First-principles data

According to RPBE on rescaled r²SCAN geometries, a free-standing (110) nanofilm (thickness 0.7 nm) of Nb [Im-3m, No. 229] (3 ML, T = 300 K, I ∥ [001]) (remark: not checked against measurements) has a ballistic conductance divided by width (G_b/W) of 15.6 G₀/nm, a ballistic conductance normalised to cross-sectional area of 1.71 ×10¹⁵ S/m², a specific ballistic conductance (G/A) divided by its bulk value of 0.901 and a conductivity relative to bulk at the same constant relaxation time of 0.898.
At the PBE0-D3(BJ)//ωB97X-D3(BJ) level, the gas-phase dissociation InMeF → InF + CH3 (remark: not checked against measurements) shows a bond dissociation energy (BDE) at 0 K of 0.54 eV.